Calculated properties

Within DD-PBE0 on HSE06 geometries, the Zr_{Al}-V_{Al} associate in w-aluminium nitride (charge q = 0, electron spin 1, symmetry ≈ Cs) is found to have a total spin-up minus spin-down population of the Al atoms of 0.02 electrons, a total spin-up minus spin-down population of the N atoms of 1.98 electrons and a total spin-up minus spin-down population of the Zr atoms of 0.00 electrons. P solute atom in the [001]-tilt Σ5 (210) symmetric grain boundary of bcc W (Γ = 1/0.90 atoms/nm²) was studied in DFT (r2SCAN) (remark: only its sign was checked against measurements; may depend strongly on the coverage), where its free-surface minus interface segregation energy per solute atom (Rice-Wang, negative = embrittling), with the solute at its as-cleaved surface site equals -0.98 eV and its solute-induced change in work of separation, without solute migration to a more stable surface site equals -0.17 J/m². Within hybrid DFT (HSE06), the Al_{Hf}-V_{O} associate in ferroelectric orthorhombic hafnium(IV) oxide (charge +2, spin 1/2, on the O site with 4 Hf at a mean 2.18 Å, about C1 symmetry, nucleus: O with 1 Al at 1.93 Å and 2 Hf at 2.32 to 2.50 Å, with the most spin) (remark: the electron may be partly the host's own) is found to have a p-projected spin magnetization within the atom's PAW sphere of 0.621 electrons. Within r2SCAN+rVV10//rev-vdW-DF2, the reaction Al(iPr-amd)I2* → Al(iPr-amd)I* + I* on Al/Cu-terminated θ-CuAl2(101) (iPr-amd: N,N'-diisopropylacetamidinate) (remark: this method puts whole depositions too far uphill) is found to have a reaction energy at infinite separation of the adsorbed species of -0.63 eV. the reaction Ir(EtCp)(chd)* → Ir(cyclo[C(CHCH3)CHCHCHCH])(chd)* + H* on Ir(211) precovered with 7.7 NH per nm² (1.82 nm² cell, chd: 1,3-cyclohexadiene) was studied in RPBE//rev-vdW-DF2 (remark: an adsorbate's ring lies on the surface, and has nearly left its metal; the reactant is unbound in this method, so this means little), where its activation energy from the adsorbed reactant equals 1.19 eV. the gas-phase conversion of SiH2Cl2 to PH2SiH2Cl via protonolysis by PH3 with release of HCl was studied in CCSD(T)//ωB97X-D3(BJ) (remark: the same calculation in ωB97M-V missed its lab check on activation energies), where its enthalpic barrier at 298 K from infinitely separated reactants along the singlet reaction path equals 158.6 kJ mol⁻¹. an Al vacancy near the interface of a SiO2 layer on the polar faces of Al0.25Ga0.75N (0.6 Å into the Al0.25Ga0.75N from interface 1, the metal face, (0001), of Al0.25Ga0.75N against SiO2, at a site bonded to 3 N + 1 O) was studied in hybrid DFT (HSE06) (remark: one site in one model; includes a wider rearrangement of the stack; this method missed its lab check; includes rebonding), where its configuration coordinate displacement ΔQ for the +2/-1 transition equals 21.4 amu^½ Å. Within ωB97M-V//ωB97X-D3(BJ), gaseous V(SiH3)3 (name: tris(silyl)vanadium) (remark: not checked against measurements) is found to have an AEA (anion rearranges) of 2.74 eV. Within RPBE//rev-vdW-DF2, SiH3N(CH3)2 adsorbate on RuSi(110) in the CsCl structure, terminated by both Ru and Si, carrying 14.4 preadsorbed Si per nm² (periodic surface cell of 0.97 square nanometres) (remark: the same calculation in rev-vdW-DF2 missed its lab check on clean surfaces) is found to have an adsorption energy (negative values indicate binding) of 0.29 eV. Within r2SCAN+rVV10, Al/Mo co-substituted Pca2₁ HfO2 (Al on 6.25% of cation sites, Mo on 3.12% of cation sites) (zero pressure, single Hf29Al2MoO64 SQS realization, uniform (no nucleation or domain walls) switching via Pbcm with through-plane O displacement past the cations) (remark: this method missed its lab check; real films switch at far lower fields) is found to have an intrinsic Ec from the steepest slope of the path (forward) of 16.0 MV/cm and a homogeneous-switching coercive field from the path's steepest slope, backward of 15.3 MV/cm. Bi on O's site in IrO2 (space group P42/mnm) (rich limits set by the pure elements or spontaneous vacancies, ignoring other compounds) was studied in RPBE on r2SCAN geometries (remark: not checked against measurements), where its Bi impurity formation energy in the Ir-rich limit, referenced to bulk Bi equals 7.07 eV and its Bi impurity formation energy in the O-rich limit, referenced to bulk Bi equals 7.99 eV. The C_{P}-C_{P} associate in zinc blende indium monophosphide (space group F-43m, no. 216) (charge +2, Cs symmetry, local vibrational mode: the 4th highest of 5, in a phonon gap) was studied in DFT (r2SCAN) (remark: its lab check passed, but had no case like this), where its ω_harm equals 213 cm⁻¹ and its harmonic frequency with both ¹²C atoms of the defect replaced by ¹³C equals 206 cm⁻¹. A surface Ga atom (bonded to 3 O, and to C of the adsorbate; 0.1 Å above the adsorbate-free surface's top heavy atom) beside reacted ZnEt2 (split into C2H5Zn (on Ga and O) and C2H5 (on Ga)) on adsorbate-free β-Ga2O3(010) (adsorption density 0.73 nm⁻²) was studied in r2SCAN+rVV10 (remark: the surface is metastable, as it has a lower form; other products may be lower), where its shortest Ga–O bond equals 1.86 Å, its longest Ga-O bond distance equals 1.90 Å and its length of the Ga-C bond to the adsorbed species equals 1.96 Å. Within PBEsol ΔSCF on r2SCAN+rVV10 geometries, a surface Ni atom (bonded to 9 Ni, and to S of the adsorbate; 0.1 Å above the adsorbate-free surface's top heavy atom; one of 2 alike) beside reacted EtSH (split into C2H5S (on Ni) and H (on Ni)) on adsorbate-free Ni(111) (adsorption density 1.20 nm⁻²) (remark: its lab check passed, but had no case like this; its calibration, in a metal, may not carry over; other products may be lower; about the mean of a spin-split line) is found to have a BE(Ni 2p3/2) relative to the Fermi edge with single-line experimental calibration of 852.05 eV. the gas-phase protolysis Pt(MeCp)(CH3)3 + HCl → Pt(MeCp)(CH3)2Cl + CH4 was studied in ωB97X-D3(BJ), where its ΔrS(298 K, 1 bar) equals -7.4 J/(mol K). the gas-phase dissociative ionization e⁻ + Si(NMe2)3(OMe) → Si(NMe2)2(OMe) + NMe2⁺ (rearranged) + 2 e⁻ was studied in B2GP-PLYP-D3(BJ)//ωB97X-D3(BJ) (remark: not checked against measurements), where its thermodynamic threshold (T = 0 K) equals 10.00 eV.